ordered Ba0.5Sr0.5NbO3 in Imm2, using the BaSrTi2O6 cell parameters
functional: PBEsol+DMFT
largest long-lived d-shell local moment in the paramagnetic state: 0.140 Bohr magnetons
highest instantaneous on-site magnetic moment of the d electrons: 1.480 Bohr magnetons
QP mass enhancement: 1.179

NiS2 in P63mc, -2.4% uniaxial strain along [11-20]
functional: PBEsol+DMFT
largest long-lived d-shell local moment in the paramagnetic state: 0.059 Bohr magnetons
highest instantaneous on-site magnetic moment of the d electrons: 1.111 Bohr magnetons
QP mass enhancement: 1.104

Sr3ZrTiRuO9 in Amm2
functional: PBEsol+DMFT
largest long-lived d-shell local moment in the paramagnetic state: 1.490 Bohr magnetons
highest instantaneous on-site magnetic moment of the d electrons: 1.956 Bohr magnetons
QP mass enhancement: 3.735

Fe3CoPt4 in C2/m
functional: PBEsol+DMFT
largest long-lived d-shell local moment in the paramagnetic state: 2.601 Bohr magnetons
highest instantaneous on-site magnetic moment of the d electrons: 2.829 Bohr magnetons

Ir3TiAl4 in P2/m, using the Ir3CuAl4 cell parameters
functional: PBEsol+DMFT
largest long-lived d-shell local moment in the paramagnetic state: 0.141 Bohr magnetons
highest instantaneous on-site magnetic moment of the d electrons: 1.576 Bohr magnetons
QP mass enhancement: 1.067

SrCu2O3 in Cmmm
functional: PBEsol+DMFT
largest long-lived d-shell local moment in the paramagnetic state: 0.794 Bohr magnetons
highest instantaneous on-site magnetic moment of the d electrons: 0.920 Bohr magnetons

YFe2CoC in P4/mmm
functional: PBEsol+DMFT
largest long-lived d-shell local moment in the paramagnetic state: 1.159 Bohr magnetons
highest instantaneous on-site magnetic moment of the d electrons: 2.034 Bohr magnetons
QP mass enhancement: 2.653

NbMnAl in P63/mmc, using the NbMnGa cell parameters
functional: PBEsol+DMFT
largest long-lived d-shell local moment in the paramagnetic state: 1.974 Bohr magnetons
highest instantaneous on-site magnetic moment of the d electrons: 2.651 Bohr magnetons

Mn5Pt in Pmmm, using the Mn5Co cell parameters
functional: PBEsol+DMFT
largest long-lived d-shell local moment in the paramagnetic state: 0.417 Bohr magnetons
highest instantaneous on-site magnetic moment of the d electrons: 2.025 Bohr magnetons
QP mass enhancement: 1.438

SmCoGe in P4/nmm
functional: PBEsol+DMFT
largest long-lived d-shell local moment in the paramagnetic state: 0.270 Bohr magnetons
highest instantaneous on-site magnetic moment of the d electrons: 1.437 Bohr magnetons
QP mass enhancement: 1.304

TiWB2 in Amm2
functional: PBEsol+DMFT
largest long-lived d-shell local moment in the paramagnetic state: 0.070 Bohr magnetons
highest instantaneous on-site magnetic moment of the d electrons: 1.557 Bohr magnetons
QP mass enhancement: 1.044

CoCuInSb in P2/m
functional: PBEsol+DMFT
largest long-lived d-shell local moment in the paramagnetic state: 0.247 Bohr magnetons
highest instantaneous on-site magnetic moment of the d electrons: 1.416 Bohr magnetons
QP mass enhancement: 1.333